V6Si5 [Ibam] was studied in r2SCAN (remark: metallic, and in good metals electrons carry most of the heat), where its bulk over shear modulus equals 1.37, its longitudinal sound speed equals 8.23 km/s, its transverse sound speed equals 5.01 km/s, its mean sound speed equals 5.53 km/s, its Debye temperature equals 702 K and its minimum lattice thermal conductivity equals 1.8 W/(m K).
Er2Ti3Si4 [P4_12_12, No. 92] was studied in r2SCAN, where its mean Bader basin volume (Er) equals 15.6 Å³, its mean Bader basin volume (Ti) equals 11.5 Å³ and its mean Bader basin volume (Si) equals 23.1 Å³.